Calculated properties

When La2NiP2 (space group I4/mmm) is calculated with r²SCAN, the lowest optical phonon at the zone centre (negative if imaginary) is 61.80 cm⁻¹.

We ran PBEsol+D3(BJ) on AlInO2Cl2 (space group Pmm2) and found that its volume is 16 Å³/atom.

When GaAl3N4 (space group P3m1) (+2.4% uniaxial strain along [0001]) is calculated with r²SCAN (remark: without LO-TO splitting), the highest zone-center phonon frequency is 814 cm-1.

We ran GGA-PBEsol on Li2TlSbBr6 (space group R-3) and found that its volume is 32 Å³/atom.

We ran GGA-PBEsol on Cs2SrMg2S4 (space group C2/m) (+1.6% biaxial strain in the (001) plane) (remark: without LO-TO splitting) and found that its highest zone-center phonon frequency is 378 cm-1.

When Cd2SiO4 (space group I4/mmm) (on the lattice of Sr2SiO4) is calculated with MACE-MPA-0 (machine-learned potential) (remark: without LO-TO splitting), the highest zone-center phonon frequency is 552 cm-1.

We ran HSE06 on BaAuCuGe2 (space group I-4m2) (remark: doubtful: it includes the strain energy of another functional's geometry) and found that its formation energy is -0.4 eV/atom.

When BiTeBr (space group P2_1/m) is calculated with PET-MAD-S 1.6+D3(BJ) (machine-learned potential), the lowest optical phonon at the zone centre (negative if imaginary) is 28.46 cm⁻¹.

When HgZn2S2Te (space group Imm2) is calculated with r²SCAN, the density is 5.949 g/cm³, the mean distance to the nearest neighbour is 2.447 Å, the lattice constant a is 4.064 Å, the lattice constant b is 4.124 Å, the lattice constant c is 17.43 Å and the mean distance from the Hg site to its 4 nearest neighbours is 2.678 Å.

When Cu8Ga (space group I4/mmm) is calculated with HSE06, the volume is 12 Å³/atom.

When CeFeGe3 (space group I4mm) is calculated with PET-OMat-S (machine-learned potential) (remark: without LO-TO splitting), the highest zone-center phonon frequency is 314 cm-1.

We ran r²SCAN on Zr3N (space group P6322) and found that its density of states within about 0.2 eV of the Fermi level is 0.525 states/eV per atom.

When B2Al2N3As (space group Cmm2) is calculated with MS1, the formation energy is -0.3 eV/atom.

We ran PET-MAD-S 1.6 (machine-learned potential) on Sn2Si3C4Ge (space group P3m1) (+1% uniaxial strain along [11-20], other dimensions held) and found that its lowest optical phonon at the zone centre (negative if imaginary) is 76.74 cm⁻¹.

We ran TASK on K2BiIO6 (space group Fm-3m) and found that its computed band gap is 2.4 eV.

When Ta8AlGaGe2 (space group P422) (+2.4% biaxial strain in the (001) plane, other dimensions held) is calculated with HISS+SOC, the density of states within about 0.4 eV of the Fermi level is 0.397 states/eV per atom, the energy relative to the unstrained cell is 30.17 meV/atom and the mean in-plane stress, positive in tension is 11.40 GPa.